Simulation summary

C8H12 [C2/c, #15] | rVV10 | calculated band gap: 5.66 eV
TiTe [P-6m2, #187] | HSE06 | calculated band gap: 0.00 eV
ordered Ta0.75Nb0.25N [Imm2, #44], (010) plane strained biaxially by +0.5% | rSCAN | density of states within about 0.2 eV of the Fermi level: 0.034 states/eV per atom
Fe6InGe [P4/mmm, #123] | r2SCAN | energy of formation: 0.03 eV per atom
CdHg3Zn3Te7 [R3m, #160] | mTASK | onset of strong absorption (10 per μm): 2.224 eV | reflectance at 589 nm: 26.20 % | refractive index at 589 nm: 3.036 | extinction coefficient at 589 nm: 0.408 | refractive index at 193 nm: 1.960 | extinction coefficient at 193 nm: 1.677
MnCo3Al2 [P4/mmm, #123] | SevenNet-l3i5 (machine-learned potential) | shear modulus (Hill average): 70.22 GPa | Young's modulus (Hill average): 190.4 GPa | elastic constant C11: 273.4 GPa | elastic constant C12: 224.4 GPa | elastic constant C13: 174.0 GPa | elastic constant C33: 294.1 GPa
Co2PdNi6 [C2/m, #12] | PBEsol | volume: 10.9 Å³ per atom
Y6ScInN8 [P2/m], -0.5% biaxial strain in the (100) plane | PBEsol | energy relative to the unstrained cell: 0.843 meV/atom | mean in-plane stress, positive in tension: -1.860 GPa